Q: What does r²SCAN give for the (01-12) surface of BaSO3 (R3m) (remark: may be polar)?
A: The surface energy is 0.4 J/m².

Task: estimate the r²SCAN result for the (001) surface of Ge2As3P (Cm).
Answer: surface energy 0.1 J/m²

Q: What does r²SCAN give for the (10-11) surface of Mg2In (P-62m, hexagonal)?
A: The surface energy is 0.6 J/m².

Q: What does r²SCAN give for the (01-12) surface of TlCoTe2 (P-3m1, trigonal)?
A: The surface energy is 0.3 J/m².

Task: estimate the r²SCAN result for the (110) surface of PaSn4 (I4/m, tetragonal).
Answer: surface energy 0.6 J/m²

Task: estimate the r²SCAN result for the (20-1) surface of LuBN2 (P21, monoclinic).
Answer: surface energy 1.6 J/m²

Task: estimate the r²SCAN result for the (100) surface of BeTa2O6 (P42/mnm, tetragonal).
Answer: surface energy 0.5 J/m²

Q: What does r²SCAN give for the (110) surface of HfSn2O6 (Pnnm, orthorhombic)?
A: The surface energy is 1.6 J/m².